Simulation summary

compound & system & functional & remark & reaction free energy at 25 °C [kJ/mol] \\
\hline
reaction Si(CH$_{3}$)$_{3}$(NHSiH$_{3}$) + H$_{3}$PO$_{4}$ → Si(CH$_{3}$)$_{3}$(OP(O)(OH)$_{2}$) + SiH$_{3}$(NH$_{2}$) in aqueous solution & 1 M undissociated species in pure water, implicit solvent only & LC-ωPBE-D3(BJ)/SMD//B3LYP-D4 & checked against only a few measurements & -48.3 \\